Simulation summary

At the LAK on r2SCAN geometries level, an O atom (bonded to 1 Ga and 2 Zn; 2.49 Å from the defect) at an O vacancy holding two H (charge +2; as one H on metal and a hydroxyl; the missing O was bonded to 2 In, 1 Ga and 1 Zn; nearest metals In at 2.0 Å, Zn at 2.1 Å, Ga at 2.3 Å, In at 2.8 Å and Zn at 3.2 Å) in amorphous-phase InGaZnO4 (remark: such values missed their lab check; a learned potential made the glass) shows a NQCC C_Q for ¹⁷O of 5.35 MHz.